Simulation summary

| Crystal | Space group | System | Method | Remark | Result | measured |
|---|---|---|---|---|---|---|
| Al₅Au₅Sr₂ | No. 47 | indium-for-aluminum substitution (next to 3 Al and 5 Au), 1 out of 10 | r2SCAN | - | electronic DOS in a window of about ±0.4 eV centered on the Fermi energy 0.357 states/eV per atom | - |
| α′-InAg₃ | No. 221 | chromium-for-silver substitution, 1 out of 24 | r2SCAN | - | a-axis length 4.185 Å; avg. dopant–NN distance (12 neighbors) 2.953 Å; volume change per atom 0.025 % | - |
| Au5Cu | - | (010) film, about 8 Å thick ({11-20} on the underlying hexagonal axes), with Pd for the outermost Au | optPBE-vdW | - | electronic DOS in a window of about ±0.2 eV centered on the Fermi energy 0.417 states/eV per atom | - |
| InBiO4 | P2/c | neutral In-on-Bi antisite, 24-atom cell, from the pure elements | AM05 | doubtful: it includes the strain energy of another functional's geometry | defect formation energy 1.73 eV | - |
| Ba3Zn2Ge4 | C2/m | (110) surface, 8.2 Å film | vdW-DF3-opt2 | doubtful: it includes the strain energy of another functional's geometry | surface energy σ 0.77 J m⁻² | - |
| Zn₂AgBa | No. 160 | (112̄0) slab, slab thickness = 11.2 Å | r2SCAN+SOC | - | surface energy σ 0.70 J m⁻² | - |
| Ruddlesden-Popper SnBa₂O₄ | No. 139 | - | HSE06 | - | a-axis length 4.155 Å; unit-cell edge length c 13.26 Å; mass per unit volume 6.635 g/cm3; mean nearest-neighbour (NN) spacing 2.229 Å; smallest interatomic separation 2.061 Å | a = 4.13, c = 13.27 Å; SnBa2O4 (I4/mmm): density = 6.4 g/cm³ (nanostructure, experimental, nanocrystalline powder, hydrostatic in toluene) |
| AlAg₂F₅ | No. 71 | (010) slab, slab thickness = 14.0 Å | SOGGA | - | electron affinity (EA) 5.58 eV | - |
| VSiGe | No. 153 | - | RPA@r2SCAN | - | VSi₂–VGe₂ mixing energy (P6222 endmembers as reference) 28.53 meV per atom | - |
| PtNb₂Ti | No. 131 | - | HSE06 | - | electronic DOS in a window of about ±0.4 eV centered on the Fermi energy 0.545 states/eV per atom | - |
| ordered LiIn₀.₅Ga₀.₅Se₂ | No. 82 | silicon-for-gallium substitution, 1 out of 5 | vdW-DF-cx | doubtful: it includes the strain energy of another functional's geometry | substitution energy 1.88 eV | - |
| A15 PtTa₃ | - | palladium-for-platinum substitution, 1 out of 8 | PET-OMat-S (machine-learned potential) | - | substitution energy 1.19 eV | - |
| ordered Cd₀.₈Hg₀.₂S₀.₈Se₀.₂ | No. 8 | - | HISS | - | computed electronic band gap 1.87 eV | - |
| MoO₂ | No. 225 | fluorine-for-oxygen substitution, 1 out of 32 | vdW-DF2 | doubtful: it includes the strain energy of another functional's geometry | substitution energy 0.23 eV | - |
| palmierite-type Nb₂Ba₃O₈ | - | hafnium-for-barium substitution (4-fold site), 1 out of 6 | N12-SX | - | computed largest spacing between adjacent energy levels near the Fermi level 3.667 eV; computed energy separation between the highest filled and lowest empty states 0.621 eV; net μ_spin per cell 2 Bohr magnetons; largest local magnetic moment (spin contribution) 1.318 Bohr magnetons | - |
| titanite-type CaGe₂O₅ | No. 15 | sodium-for-calcium substitution, 1 out of 4 | HSE06 | - | computed largest spacing between adjacent energy levels near the Fermi level 2.612 eV; computed energy separation between the highest filled and lowest empty states 1.813 eV; net μ_spin per cell 1 Bohr magnetons; largest local magnetic moment (spin contribution) 0.710 Bohr magnetons | - |